In$_{3}$AuZr$_{4}$ (P4/mmm, no. 123), (1 1 0) surface, 8.8 Å thin film / r2SCAN / work function 3.88 eV
NbSi$_{2}$C$_{3}$ (Imm2, no. 44), (0 1 0) surface, 9.7 Å thin film / r2SCAN+SOC / work function 5.51 eV
Al$_{4}$Co$_{3}$ (R3m, no. 160), (11$\bar{2}$0) surface, 5.4 Å thin film / r2SCAN (remark: doubtful) / work function 4.20 eV
Ir$_{3}$U (Pm$\bar{3}$m, no. 221), (1 1 1) surface, 11.6 Å thin film / r2SCAN / work function 4.20 eV
Ru$_{2}$BaGe$_{2}$ (Fddd, no. 70), (0 1 0) surface, 13.1 Å thin film / HSE06 / work function 3.80 eV
CuHfSi$_{2}$ (P4/nmm, no. 129), (1 0 0) surface, 5.5 Å thin film / r2SCAN-L / work function 4.34 eV
Fe$_{3}$La$_{2}$ (P$\bar{3}$m1, no. 164), (10$\bar{1}$0) surface, 3.5 Å thin film / PBEsol / work function 3.47 eV
Al$_{2}$CuAg$_{2}$ (Imm2, no. 44), (0 1 0) surface, 3.8 Å thin film / r2SCAN+SOC / work function 4.08 eV
pyrite LiO$_{2}$, (0 0 1) surface, 9.6 Å thin film / PBEsol / work function 5.37 eV
Ba6PdAg5 (Cmmm), (100) surface, 8.4 Å film / PBEsol / work function 2.46 eV
Sn$_{2}$Ca$_{2}$AsP, (110)-oriented film, ≈12-Å-thick layer / LDA / work function 4.11 eV
CdI2, neutral Cd vacancy in a sheet, 36-atom cell / LDA / work function 6.21 eV
CrAl2, (001) film, about 12 Å thick, with Ga for the outermost Al / PBEsol / work function 4.61 eV
Hf$_{2}$MgC (R3m, no. 160), (11$\bar{2}$0) surface, 9.8 Å thin film / PBEsol / work function 3.34 eV
V6Fe7 (R-3m), (10-11) surface, 7.8 Å film / r2SCAN+rVV10 (remark: doubtful) / work function 4.13 eV
Ag$_{2}$Pt (P2/m, no. 10), (1 0 0) surface, 6.9 Å thin film / PBEsol / work function 4.94 eV
Ga$_{2}$AuPdCa (P4/nmm, no. 129), (1 0 0) surface, 8.4 Å thin film / HISS / work function 3.88 eV
InTi$_{2}$ (Cmcm, no. 63), (0 1 0) surface, 14.4 Å thin film / MS-PBEl / work function 4.08 eV
InTi$_{5}$, (010)-oriented film, about 12 Å thick, with zirconium in place of the outermost titanium / PBEsol / work function 4.30 eV
GaNi$_{5}$Ir$_{2}$ (Fmmm, no. 69), (1 1 0) surface, 6.3 Å thin film / HSE06 (remark: doubtful) / work function 4.62 eV
YHSe2, neutral Se vacancy (4-fold site) in a sheet, 32-atom cell / PBEsol / work function 4.29 eV
Ga$_{2}$Pd$_{2}$PtRh (Pmc2$_{1}$, no. 26), (1 1 0) surface, 10.8 Å thin film / LDA / work function 4.90 eV
Sn$_{2}$AuPd$_{3}$Sb$_{6}$ (R$\bar{3}$, no. 148), (0001) surface, 3.8 Å thin film / N12 / work function 4.25 eV
tetragonal MoO$_{2}$, (1 1 0) surface, 13.1 Å thin film / HSE06 / work function 4.61 eV [experimental value: MoO2 (P21/c): work function = 5.9 eV (photoemission spectroscopy)]
Hf2ZrTiTe8 (C2/m), sheet, 2 layers / N12 / work function 4.59 eV
Cu$_{4}$Ti$_{3}$Ge$_{2}$ (P$\bar{6}$2m, no. 189), (10$\bar{1}$0) surface, 10.6 Å thin film / PBEsol / work function 3.75 eV
BiLa$_{2}$S (R$\bar{3}$m, no. 166), (10$\bar{1}$0) surface, 7.6 Å thin film / r2SCAN / work function 2.85 eV
GaPd$_{2}$La (R$\bar{3}$m, no. 166), (11$\bar{2}$0) surface, 8.8 Å thin film / r2SCAN / work function 3.76 eV
Al$_{5}$Cu$_{4}$Rh (P4/m, no. 83), (1 1 0) surface, 4.6 Å thin film / r2SCAN / work function 4.27 eV
Nb2Sn3 (Cmce), (001) surface, 14.2 Å film / HSE06 / work function 4.28 eV
Ga$_{3}$Ni$_{2}$RhZr$_{3}$ (P$\bar{6}$2m, no. 189), (10$\bar{1}$0) surface, 17.9 Å thin film / r2SCAN / work function 3.98 eV
IrB, (100)-oriented film, about 8 Å thick, with platinum in place of the outermost iridium / HSE03 / work function 5.16 eV